Simulation summary

amorphous InGaZnO4, O atom (bonded to 2 In and 2 Zn; 3.41 Å from the defect) at interstitial H (charge -1; as a hydroxyl; nearest metals Zn at 2.3 Å, Ga at 2.4 Å, Zn at 2.6 Å, Ga at 2.7 Å and Zn at 2.7 Å); HSE06 on r²SCAN geometries (remark: such values missed their lab check; a learned potential made the glass; the structure isn't a minimum in HSE06; it may ionize in a larger cell; metals trap two of the electrons, and in HSE06 such forms are almost never as stable as charge +1; includes a lasting rearrangement of the glass); C_Q(¹⁷O) 1.79 MHz